Task: estimate the r2SCAN shifted to the HSE06 gap + spin-orbit coupling result for orthorhombic AgBiSe2 (space group Fdd2, No. 43).
Answer: computed onset–gap separation (E_onset − E_gap) 0.20 eV, absorption threshold for vertical transitions at α = 10 μm⁻¹ 0.61 eV, 589 nm absorption coefficient due to k-conserving transitions 52 per μm and photovoltaic efficiency limit of a 0.5 μm film from direct optical transitions 2.4 %

Q: What does r²SCAN give for YBi2SbO8 (space group Cmmm)?
A: The n(Y 4d) per atom summed over filled states is 1.1, the occupied Y 4d band center relative to the Fermi level is -3.82 eV, the n(Bi 6s) per atom summed over filled states is 1.5, the occupied Bi 6s band center relative to the Fermi level is -9.05 eV, the n(Bi 6p) per atom summed over filled states is 1.2 and the occupied Bi 6p band center relative to the Fermi level is -5.11 eV.

Task: estimate the r²SCAN result for Y3CoNi3 (space group C2/m).
Answer: N(EF) 0.64 per eV per atom

Q: What does r2SCAN+rVV10 give for tetragonal Rb2ReI2Br4 (space group I4/m, No. 87)?
A: The mean Bader charge on rubidium atoms is 0.86 e, the mean Bader charge on rhenium atoms is 1.34 e, the mean Bader charge on iodine atoms is -0.44 e and the mean Bader charge on bromine atoms is -0.54 e.